Simulation summary

HgBeTe2 (space group Cm) by r2SCAN+rVV10 => average on-site IFC (Hg) 72 N/m, average on-site IFC (Be) 88 N/m, average on-site IFC (Te) 121 N/m